DFT results

Q: What does RPBE ΔSCF on r2SCAN+rVV10 geometries give for a Si atom (bonded to 2 Cl, and to O and Ru of the surface) of intact adsorbed SiCl2 on Ru(0001) with one hcp-bound O atom per four top-layer Ru atoms (2×2 periodicity) (adsorbed at a surface density of 0.99 × 10¹⁴ per cm²) (remark: not checked against measurements; a bond of the surface opens)?
A: The Si 2p3/2 BE shift from Si with 2 bonded Cl neighbors in SiCl2 vapor (WF of the adsorbate-free surface added) is -3.26 eV.

Q: What does PBEsol ΔSCF on r2SCAN+rVV10 geometries give for a Si atom (in Cl3Si; bonded to 3 Cl, and to O of the surface) of reacted SiCl4 (split into Cl3Si (on Hf and O) and Cl (on Hf)) on pristine monoclinic HfO2(-111) (adsorbed at a surface density of 0.76 × 10¹⁴ per cm²) (remark: not checked against measurements; other products may be lower)?
A: The ΔE_B(Si 2p3/2) relative to Si bound to 4 Cl in SiCl4(g) is -1.20 eV.

Task: estimate the PBEsol ΔSCF on r2SCAN+rVV10 geometries result for a Si atom (in H4NSi3; bonded to H and N, and to 2 Ru and 2 Al of the surface) of reacted trisilylamine (split into H4NSi3 (on Al and Ru) and 5 × H (on Ru)) on bare RuAl(110) (coverage 1.00 per nm²) (remark: not checked against measurements; other products may be lower).
Answer: Si 2p3/2 core-level shift with respect to gaseous SiH3(NSi2H6) (its Si bound to 3 H and N) after addition of the adsorbate-free surface work function -2.74 eV

Task: estimate the RPBE ΔSCF on r2SCAN+rVV10 geometries result for a Si atom (bonded to 3 C and Cl) of intact adsorbed SiMe3Cl on pristine Ir(111) (adsorbed at a surface density of 0.98 × 10¹⁴ per cm²) (remark: not checked against measurements; at best metastable, as a reacted form is lower).
Answer: BE(Si 2p3/2) + Φ(adsorbate-free surface) − BE(Si 2p3/2, Si bonded to 3 C and Cl in SiMe3Cl gas) -0.53 eV

Q: What does r2SCAN ΔSCF on r2SCAN+rVV10 geometries give for a Si atom (in Cl3Si; bonded to 3 Cl, and to O of the surface) of reacted SiCl4 (split into Cl3Si (on O and Zn) and Cl (on Ga)) on pristine surface of amorphous InGaZnO4 (adsorbed at a surface density of 0.86 × 10¹⁴ per cm²) (remark: not checked against measurements; one small patch, and a learned potential made the glass; other products may be lower)?
A: The ΔE_B(Si 2p3/2) relative to Si bound to 4 Cl in SiCl4(g) is -1.02 eV, the Si 2p3/2 BE shift, initial-state part (reference: Si bonded to 4 Cl in gas-phase SiCl4) is -0.09 eV and the final-state effect on the Si 2p3/2 core-electron binding energy shift from Si bonded to 4 Cl in gaseous SiCl4 is -0.93 eV.

Q: What does r2SCAN ΔSCF on r2SCAN+rVV10 geometries give for a Si atom (in C4H11OSi; bonded to O and 2 C, and to O of the surface) of the adsorbed product of the step O-H* + SiMe3(OEt) → O-SiMe2(OEt)* + CH4 on amorphous SiO2 with a surface OH density of 4.1 nm⁻² (adsorbed at a surface density of 0.69 × 10¹⁴ per cm²) (remark: not checked against measurements; one small patch, and a learned potential made the glass; the surface is metastable, as it has a lower form; the product may have lower forms)?
A: The core-level Si 2p3/2 binding-energy shift (relative to Si bonded to O and 3 C in gaseous SiMe3(OEt)) is 1.03 eV, the initial-state part of the Si 2p3/2 shift (relative to Si bonded to O and 3 C in gaseous SiMe3(OEt)) is 1.49 eV and the final-state (screening) part of the Si 2p3/2 shift (relative to Si bonded to O and 3 C in gaseous SiMe3(OEt)) is -0.46 eV.

Q: What does PBEsol ΔSCF on r2SCAN+rVV10 geometries give for a Si atom (in C3H9Si; bonded to 3 C, and to Si of the surface) of the adsorbed product of the step Si-H* + SiMe3(NMe2) → Si-SiMe3* + HNMe2 on Si(111), with one H on each top Si atom (coverage 0.87 per nm²) (remark: not checked against measurements; the product may have lower forms)?
A: The Si 2p3/2 binding energy shift with respect to Si bound to one N and 3 C in gaseous (dimethylamino)trimethylsilane is -1.26 eV.

Q: What does HSE06 ΔSCF on r2SCAN+rVV10 geometries give for a Si atom (bonded to 4 F, and to N of the surface) of intact adsorbed SiF4 on (0001) face of beta-Si3N4 bearing 6.0 NH2 and 6.0 NH species per square nanometre (adsorbed at a surface density of 0.67 × 10¹⁴ per cm²) (remark: not checked against measurements)?
A: The ΔE_B(Si 2p3/2) relative to Si bound to 4 F in SiF4(g) is -4.18 eV.

Q: What does PBEsol ΔSCF on r2SCAN+rVV10 geometries give for a Si atom (bonded to 3 H, and to 2 Cu of the surface) of intact adsorbed Si2H6 on bare Cu(111) (coverage 1.14 per nm²) (remark: not checked against measurements; partly dissociated, with a bond stretched by over 18%; at best metastable, as a reacted form is lower)?
A: The Si 2p3/2 core-electron binding energy shift (ΔCEBE) from Si attached to 3 H and another Si in an isolated Si2H6 molecule, with the adsorbate-free slab's work function added is -1.85 eV.

Task: estimate the r2SCAN ΔSCF on r2SCAN+rVV10 geometries result for a Si atom (bonded to 3 H and N; Si-N 1.75 Å) of intact adsorbed trisilylamine on p(2×1)-O/Mo(110) (0.5 ML, threefold hollow) (adsorbed at a surface density of 0.89 × 10¹⁴ per cm²) (remark: not checked against measurements; at best metastable, as a reacted form is lower).
Answer: Si 2p3/2 core-level shift with respect to gaseous SiH3(NSi2H6) (its Si bound to 3 H and N) after addition of the adsorbate-free surface work function -0.78 eV, initial-state part of the Si 2p3/2 shift (relative to Si bonded to 3 H and N in gaseous SiH3(NSi2H6), after adding the adsorbate-free surface's work function) 0.90 eV and final-state (screening) part of the Si 2p3/2 shift (relative to Si bonded to 3 H and N in gaseous SiH3(NSi2H6), after adding the adsorbate-free surface's work function) -1.68 eV

Q: What does PBEsol ΔSCF on r2SCAN+rVV10 geometries give for a Si atom (in C2H7Si; bonded to H and 2 C, and to O of the surface) of reacted SiHMe3 (split into C2H7Si (on Al and O) and CH3 (on Al)) on bare, unpassivated (0001) surface of the α polymorph of Al2O3 (adsorbed at a surface density of 0.73 × 10¹⁴ per cm²) (remark: not checked against measurements; other products may be lower)?
A: The core-level Si 2p3/2 binding-energy shift (relative to Si bonded to H and 3 C in gaseous SiHMe3) is 0.75 eV.

Q: What does r2SCAN ΔSCF on r2SCAN+rVV10 geometries give for a Si atom (in C3H9Si; bonded to 3 C, and to 3 W of the surface) of reacted SiHMe3 (split into C3H9Si (on W) and H (on W)) on bare W(110) (coverage 0.88 per nm²) (remark: not checked against measurements; other products may be lower)?
A: The core-level Si 2p3/2 binding-energy shift (relative to Si bonded to H and 3 C in gaseous SiHMe3, after adding the adsorbate-free surface's work function) is -1.20 eV, the initial-state part of the Si 2p3/2 shift (relative to Si bonded to H and 3 C in gaseous SiHMe3, after adding the adsorbate-free surface's work function) is 1.66 eV and the final-state (screening) part of the Si 2p3/2 shift (relative to Si bonded to H and 3 C in gaseous SiHMe3, after adding the adsorbate-free surface's work function) is -2.86 eV.

Task: estimate the r2SCAN ΔSCF on r2SCAN+rVV10 geometries result for a Si atom (in C3H9Si; bonded to 3 C, and to Pt of the surface) of the adsorbed product of the step SiMe3(NMe2) → SiMe3* + NMe2* on bare Pt(111) (coverage 0.94 per nm²) (remark: not checked against measurements; the program warned about the relaxation's electronic state; the product may have lower forms).
Answer: core-level Si 2p3/2 binding-energy shift (relative to Si bonded to N and 3 C in gaseous SiMe3(NMe2), after adding the adsorbate-free surface's work function) -0.89 eV, initial-state part of the Si 2p3/2 shift (relative to Si bonded to N and 3 C in gaseous SiMe3(NMe2), after adding the adsorbate-free surface's work function) 1.54 eV and final-state (screening) part of the Si 2p3/2 shift (relative to Si bonded to N and 3 C in gaseous SiMe3(NMe2), after adding the adsorbate-free surface's work function) -2.43 eV

Task: estimate the RPBE ΔSCF on r2SCAN+rVV10 geometries result for a Si atom (bonded to 3 H, and to 2 Ni of the surface) of intact adsorbed SiH3 on bare NiAl (110) substrate (adsorbed at a surface density of 1.08 × 10¹⁴ per cm²) (remark: not checked against measurements).
Answer: Si 2p3/2 BE shift from Si with 4 bonded H neighbors in SiH4 vapor (WF of the adsorbate-free surface added) -2.77 eV

Q: What does RPBE ΔSCF on r2SCAN+rVV10 geometries give for a Si atom (bonded to 3 C and N) of intact adsorbed SiMe3(NMe2) on clean Si-Co-Si trilayer-terminated CoSi2(111) (adsorbed at a surface density of 0.91 × 10¹⁴ per cm²) (remark: not checked against measurements; the hole is probably overscreened in this small cell)?
A: The core-level Si 2p3/2 binding-energy shift (relative to Si bonded to N and 3 C in gaseous SiMe3(NMe2), after adding the adsorbate-free surface's work function) is 0.51 eV.

Task: estimate the r2SCAN ΔSCF on r2SCAN+rVV10 geometries result for a Si atom (in ClH2Si; bonded to 2 H and Cl, and to Si of the surface) of reacted SiH2Cl2 (split into ClH2Si (on Ni and Si) and Cl (on Si)) on pristine NiSi(010) in the Pnma setting with b as the smallest lattice parameter (adsorbed at a surface density of 0.89 × 10¹⁴ per cm²) (remark: not checked against measurements; the thin slab distorts; the surface is metastable, as it has a lower form; other products may be lower).
Answer: Si 2p3/2 CLS (reference: Si bonded to 2 H and 2 Cl in SiH2Cl2 gas, adsorbate-free surface WF added) -3.43 eV, silicon 2p3/2 binding-energy shift due to initial-state effects, relative to Si bonded to 2 H and 2 Cl in an isolated SiH2Cl2 molecule, aligned to vacuum by adding the adsorbate-free slab's work function -0.73 eV and final-state (screening) part of the Si 2p3/2 shift (relative to Si bonded to 2 H and 2 Cl in gaseous SiH2Cl2, after adding the adsorbate-free surface's work function) -2.70 eV